Relaxed structures from a DFT study of W at the coincidence interface of Cu(111) with β-Si3N4(0001)

They can include metastable forms and reference structures, such as a clean host or a free molecule. Learned potentials proposed many of the starting structures, and made any amorphous part.

A slab (Cu60N32Si24W, net moment 2 μB), relaxed in r2SCAN with the first 23 atoms held:
117
Lattice="7.5849 0 0 -3.7924 6.5687 0 0 0 37.65" pbc="T T F"
N 2.398 0.211 15.464
N 6.218 1.977 15.464
Si 0.215 2.674 15.516
N 0.006 4.386 15.549
N 2.779 4.402 15.464
Si -1.581 5.061 15.516
Si 1.384 5.423 15.516
Si 2.376 1.151 16.909
Si 5.415 1.488 16.909
N 1.024 2.183 16.947
N 3.798 2.197 16.91
Si 3.604 3.951 16.909
N -2.411 4.607 16.947
N 1.406 6.37 16.947
Cu 0.073 2.856 18.585
Cu -1.353 5.094 18.585
Cu 1.298 5.21 18.585
Cu 3.698 0.677 18.944
Cu 5.165 2.87 18.944
Cu 2.532 3.043 18.944
Cu 1.276 0.68 18.962
Cu 6.373 0.77 18.962
Cu 3.747 5.14 18.962
W -0.381 4.102 5.631
N 0.826 5.344 5.761
N 6.317 1.206 6.75
Si 0.378 1.833 6.708
Si -2.431 5.348 6.675
N 1.598 0.497 6.758
N 3.386 4.961 6.781
Si 2.068 6.037 6.778
N 3.777 2.207 7.999
Si 2.336 1.223 8.183
Si 5.337 1.459 8.208
Si 3.669 3.942 8.188
N -2.279 4.514 8.247
N 1.02 2.329 8.275
N 1.285 6.323 8.293
N 2.385 0.244 9.625
N 6.182 1.968 9.64
N 2.816 4.4 9.636
Si 0.171 2.7 9.685
Si -1.544 5.084 9.671
Si 1.387 5.382 9.696
N 0.007 4.392 9.75
Si 2.398 1.172 11.101
Si 5.378 1.504 11.112
N 0.99 2.173 11.127
N 3.793 2.196 11.081
Si 3.611 3.917 11.106
N -2.404 4.635 11.121
N 1.428 6.354 11.135
N 2.396 0.227 12.559
N 6.202 1.973 12.566
Si 0.202 2.673 12.587
N 0.006 4.387 12.608
N 2.794 4.395 12.563
Si -1.577 5.072 12.582
Si 1.392 5.414 12.59
Si 2.408 1.168 14.016
Si 5.381 1.508 14.02
N 1.007 2.179 14.037
N 3.797 2.196 14.039
Si 3.603 3.913 14.018
N -2.405 4.622 14.036
N 1.415 6.358 14.039
Cu 0.005 4.387 20.654
Cu -1.215 2.215 20.94
Cu 1.266 2.21 20.926
Cu -2.511 4.383 20.926
Cu 2.495 4.416 20.94
Cu -1.266 6.528 20.939
Cu 1.258 6.567 20.927
Cu 0.004 0.008 20.981
Cu 3.797 2.197 20.958
Cu 0.002 1.477 23.006
Cu 2.522 1.46 22.987
Cu 5.067 1.471 22.989
Cu -1.25 3.67 22.959
Cu 1.245 3.669 22.956
Cu 3.783 3.669 22.988
Cu -2.527 5.843 23.007
Cu -0.001 5.831 22.959
Cu 2.52 5.85 23.005
Cu 3.792 0.737 25.037
Cu -0.002 2.937 25.049
Cu 2.516 2.93 25.035
Cu 5.054 2.938 25.036
Cu 1.253 5.12 25.049
Cu 1.254 0.742 25.061
Cu 6.319 0.737 25.062
Cu -1.265 5.116 25.051
Cu 3.791 5.125 25.061
Cu 2.52 0.012 27.102
Cu 5.048 0.011 27.11
Cu 7.575 0.013 27.141
Cu -1.271 2.205 27.1
Cu 1.253 2.206 27.111
Cu 3.783 2.202 27.096
Cu -2.534 4.395 27.112
Cu -0.009 4.392 27.124
Cu 2.518 4.394 27.1
Cu 2.498 1.465 29.137
Cu 5.061 1.466 29.137
Cu 3.777 3.685 29.136
Cu -0.015 1.512 29.184
Cu -1.262 3.674 29.186
Cu 1.235 3.676 29.188
Cu -2.511 5.839 29.184
Cu -0.015 5.836 29.186
Cu 2.483 5.834 29.186
Cu 1.248 0.745 31.133
Cu 6.309 0.742 31.135
Cu 3.78 0.787 31.123
Cu 2.554 2.912 31.123
Cu 5.006 2.912 31.122
Cu 3.782 5.126 31.135
